A recoil event initiated on the silicon sublattice of SiGe (F-43m, No. 216) (bonded to 4 Ge, 144-atom cell at 0 K, kicked about 3° off [100], 53° from pointing at a bonded neighbour, on a line that passes 1.8 Å from the Ge atom 4.2 Å ahead, one trajectory after a recoil of 18.8 eV) was studied in r2SCAN molecular dynamics, where its distance of the struck atom from its site (at 416.15 fs) equals 5.57 Å and its distance of the struck atom from its site (at 622.75 fs) equals 5.31 Å.
Within transition-state theory on rev-vdW-DF2//r2SCAN+rVV10, MoO2Cl2 adsorbed on a full inhibitor layer of 2,2,6,6-tetramethyl-3,5-heptanedione (enol) (bound by Hthd → C11H19O2* + ½ H2; 1.3 per nm²), less one molecule per cell, on Mo(110) (clean surface) (1.54 nm² cell) (remark: not checked against measurements; with estimated vibrations) is found to have a Arrhenius activation energy of molecular desorption (400 °C) of 4.33 eV, a log10 of the rate constant of molecular desorption in s⁻¹ (250 °C) of -23.6, a log10 of the rate constant of molecular desorption in s⁻¹ (400 °C) of -14.3 and a log10 of the rate constant of molecular desorption in s⁻¹ (550 °C) of -8.4.